Computed values

[BEEF-vdW] tetragonal Cs2CaH2F2 (No. 139), under 2 GPa pressure: volume = 22 Å³/atom